{"compound": "calcium titanium oxide Ca6TiO8", "space_group": "Fm-3m", "system": "N on the O site (5-fold site), 12.5% N", "method": "DFT-HSE06", "remark": "doubtful: the cells may be in different spin or electronic states, so their differences needn't come from the stated change", "calculated largest energy gap near the Fermi level [eV]": 1.740, "calculated energy of the lowest unoccupied state relative to the highest occupied state [eV]": 1.712}
{"compound": "RhPoAt", "space_group": "C2/m", "system": "free-standing 2D crystal, 3 layers", "method": "TASK", "ionization potential (IP) [eV]": 4.32}
{"compound": "Ga2PSb", "space_group": "I-42d", "system": "S substituting for P, 1 in 10", "method": "PET-MAD-S 1.6 (machine-learned potential)", "substitution energy E_sub [eV]": 0.06}
{"compound": "intermetallic MoRhPt (110) surface", "space_group": "I4mm", "system": "7.7 Å film", "method": "BEEF-vdW", "E_vac − EF [eV]": 5.05}